crystal & symmetry & method & volume-specific absorption cross-section σ$_{abs}$/V of a small sphere in H₂O (400–700 nm) [μm²/μm³] & volume-specific absorption cross-section σ$_{abs}$/V of a small sphere in H₂O (700–1350 nm) [μm²/μm³] \\
\hline
Ti$_{4}$Ni$_{4}$Ge$_{7}$ (titanium nickel germanide) & #139 & r2SCAN & 13 & 5.1 \\